At the r2SCAN with HSE06 band edges level, Lu3Ga5O12 (space group Ia-3d) shows a p type limit above valence band of 0.93 eV and a n type limit below conduction band of 0.08 eV. At the HSE level, the (010) surface of RbTiBr3 (space group P-1) (ending in RbBr over 2 Br, from the bulk band edges) shows an ionization potential of 4.22 eV. At the r2SCAN with HSE06 band edges level, Si(Sb) in Ba₂NdSbO₆ (space group No. 148) (remark: further charges may be stable) shows a unpaired electrons (charge 0) of 1 and a unpaired electrons (charge -1) of 0.00. At the r2SCAN with HSE06 band edges level, Cl on O's site in SrAu2O4 (space group I41/a) shows an emission width at 300 K (hole capture at charge 0) of 0.34 eV. According to r²SCAN, a random substitutional alloy of Sc₀.₃₆₉Y₀.₆₃₁N (space group No. 225) has a mean nearest neighbour distances (Sc–N) of 2.34 Å and a mean nearest neighbour distances (Y–N) of 2.41 Å. According to r2SCAN+rVV10 with HSE06 band edges, Ag(Bi) in AgBi₂Se₃Cl (space group No. 11) (site 2e at 0.19 0.25 0.93, in the growth that favours it most) (remark: further charges may be stable) has a formation energy with Fermi level at valence band top (charge 0) of 1.70 eV, a formation energy with Fermi level at valence band top (charge -1) of 1.70 eV and a formation energy with Fermi level at valence band top (charge -2) of 1.71 eV. According to r2SCAN+rVV10 with HSE06 band edges, V(S) in MgPSeS₂ (space group No. 12) (in the growth that favours it most) has a formation energy with Fermi level at valence band top (charge +2) of 0.68 eV, a formation energy with Fermi level at valence band top (charge +1) of 0.61 eV, a formation energy with Fermi level at valence band top (charge 0) of 0.98 eV, a formation energy with Fermi level at valence band top (charge -1) of 4.01 eV and a formation energy with Fermi level at valence band top (charge -2) of 7.27 eV. At the r2SCAN+rVV10 with HSE06 band edges level, Zr(Bi) in bismuth pentafluoride (space group No. 87) (in equilibrium with the phases into which the crystal would decompose) shows a formation energy with Fermi level at valence band top (charge +1) of 0.52 eV, a formation energy with Fermi level at valence band top (charge 0) of 1.72 eV and a formation energy with Fermi level at valence band top (charge -1) of 4.51 eV. According to r²SCAN, LaRhGe₃(001) (space group No. 107) (terminated by La over Ge) has a work function of 2.62 eV. According to r²SCAN, YAsP₄(010) (space group No. 11) (terminated by P over P and P, from the bulk band edges) has an electron affinity of 5.25 eV. According to r2SCAN with HSE06 band edges, Sn(In) in orthorhombic AIS (in the growth that favours it most) has a formation energy with Fermi level at valence band top (charge +1) of -0.69 eV and a formation energy with Fermi level at valence band top (charge -1) of 2.28 eV. According to r²SCAN, a neutral B vacancy in CaB6O10 (space group P21/c) (site 4e at 0.33 0.55 0.25, B-rich) has a defect formation energy of 8.89 eV. At the r2SCAN+rVV10 level, the (100) surface of Cu2HgSnSe4 (space group Pmn21) (ending in half a plane of Cu2Se2 over HgSnSe2, Cu2Se2 and HgSnSe2) shows a surface energy of 0.58 J/m². At the r²SCAN level, Ca₂(O₂)F₂(110) (space group No. 12) (terminated by F over Ca, from the bulk band edges) shows an electron affinity of 2.21 eV. At the r2SCAN with HSE06 band edges level, Li(Mg) in La₃MgAlS₇ (space group No. 173) (in the growth that favours it most) (remark: further charges may be stable) shows a formation energy with Fermi level at valence band top (charge +1) of 0.91 eV, a formation energy with Fermi level at valence band top (charge 0) of 0.88 eV and a formation energy with Fermi level at valence band top (charge -1) of 1.25 eV. At the r2SCAN with HSE06 band edges level, O(F) in Ba(AsF₆)F (space group No. 2) (site 2i at 0.13 0.18 0.58, in the growth that favours it most) shows a formation energy with Fermi level at valence band top (charge +1) of 0.59 eV, a formation energy with Fermi level at valence band top (charge 0) of 1.87 eV and a formation energy with Fermi level at valence band top (charge -1) of 4.53 eV. At the r2SCAN with HSE06 band edges level, K(Ba) in Ba₄Nb₂O₉ (space group No. 176) (site 4f at 1/3 2/3 0.14, in the growth that favours it most) (remark: further charges may be stable) shows a formation energy with Fermi level at valence band top (charge +1) of 0.02 eV, a formation energy with Fermi level at valence band top (charge 0) of 1.19 eV and a formation energy with Fermi level at valence band top (charge -1) of 2.24 eV. At the r2SCAN+rVV10 with HSE06 band edges level, Sn(Hg) in Rb₂Hg₂SnTe₄ (space group No. 12) (remark: further charges may be stable) shows a zero phonon line (electron capture at charge +2) of 0.55 eV, a relaxation energy (electron capture at charge +2) of 0.22 eV, a mean phonon energy (electron capture at charge +2) of 12 meV, a lower bound on the Huang Rhys factor (electron capture at charge +2) of 19.1, a classical barrier to nonradiative capture (electron capture at charge +2) of 0.13 eV and an emission peak if radiative (electron capture at charge +2) of 0.33 eV. According to HSE, the (V(P) + Se(P)) complex in indium(III) phosphide (remark: the host may rearrange around Se_P–v_P(0)) has a metastable transition level above valence band (+1/0) of 0.67 eV and a metastable transition level below conduction band (+1/0) of 0.68 eV. At the r²SCAN level, Ta₅B₆(131) (space group No. 65) (terminated by B over TaB) shows a surface energy of 2.95 J/m². According to DD-RSH-CAM, Si(B) in silver metaborate (space group No. 9) has a transition level above valence band (+1/0) of 1.99 eV, a transition level below conduction band (+1/0) of 2.57 eV, a transition level above valence band (0/-1) of 2.32 eV and a transition level below conduction band (0/-1) of 2.25 eV. According to r²SCAN, a dilute solid solution of silver in MoCoB (space group No. 62) (remark: it replaces Mo) has a heat of solution at saturation of 2.94 eV and a change of volume of 2.7 Å³ per solute atom. At the r2SCAN+rVV10 level, neutral V(Se) in Ge₄Se₉ (space group No. 29) (site 4a at 0.11 0.83 0.33, Se-rich) shows a defect formation energy of 0.66 eV. According to HSE, S(O) in alpha-quartz germania (space group No. 152) (remark: further charges may be stable) has a transition level above valence band (+4/+2) of 1.50 eV, a transition level below conduction band (+4/+2) of 4.09 eV, a transition level above valence band (+2/+1) of 1.56 eV, a transition level below conduction band (+2/+1) of 4.04 eV, a transition level above valence band (+1/0) of 1.58 eV and a transition level below conduction band (+1/0) of 4.01 eV.